Simulation summary

[r2SCAN+D3(BJ)] rhombohedral BiSbSe2Te [No. 160] (remark: doubtful: it includes the strain energy of another functional's geometry): formation energy = -0.26 eV/atom